Simulation summary

Formula & System & Method & Remark & Result \\
\hline
HCOOH(ads) → HCO(ads) + OH(ads) on Ru(0001) at a p-cymene precoverage of 0.6 nm⁻² & 1.59 nm² cell, cymene: p-cymene & harmonic transition-state theory on RPBE//rev-vdW-DF2 & - & log10 of the forward rate constant in s⁻¹ at 200 °C 6.1; log10 of the forward rate constant in s⁻¹ at 300 °C 7.2; log10 of the forward rate constant in s⁻¹ at 400 °C 7.9 \\
reaction Ir(acac)(CO)2* + H* → Ir(CO)2* + Hacac* on Ir(100) & Hacac: acetylacetone (enol), acac: acetylacetonate & harmonic transition-state theory on RPBE//rev-vdW-DF2 & the saddle is only one stage's, and another may be higher; DFT didn't follow the whole path & 200 °C forward rate constant per site at unit coverages, log10(k/s⁻¹) 5.2; 300 °C forward rate constant per site at unit coverages, log10(k/s⁻¹) 6.7; 400 °C forward rate constant per site at unit coverages, log10(k/s⁻¹) 7.7; log10 of the reverse reaction rate per site in s⁻¹ at unit coverages and 300 °C 3.1 \\
CO loss from RhCl(CO)$_2$* to give RhCl(CO)* and CO* on Rh(211) with a pre-existing adlayer of 7.5 CO per nm² & supercell area of 1.07 nm² & harmonic transition-state theory on optB88-vdW//rev-vdW-DF2 & the same calculation in rev-vdW-DF2 missed its lab check on clean surfaces' barriers; the saddle has no imaginary mode on a rigid slab; the saddle is mainly another motion than the bond's breaking; may be too fast, as any rise to the separated fragments isn't counted & log10 of the forward rate constant in s⁻¹ at 200 °C 11.1; log10 of the forward rate constant in s⁻¹ at 300 °C 11.3; log10 of the forward rate constant in s⁻¹ at 400 °C 11.5 \\
reaction Mo(PhMe)2* + O* → Mo(PhMe)* + cyclo[C(CH3)(O)CHCHCHCHCH]* on Mo(110) precovered with 9.1 O per nm² & supercell area of 1.75 nm² & harmonic transition-state theory on RPBE//rev-vdW-DF2 & includes a transfer of charge that depends on the cell, and is probably overstated; the path may rise further; only an estimate, as no saddle converged; may be too fast, as any rise to the separated fragments isn't counted & 200 °C forward rate constant per site at unit coverages, log10(k/s⁻¹) -22.8; 300 °C forward rate constant per site at unit coverages, log10(k/s⁻¹) -16.7; 400 °C forward rate constant per site at unit coverages, log10(k/s⁻¹) -12.4 \\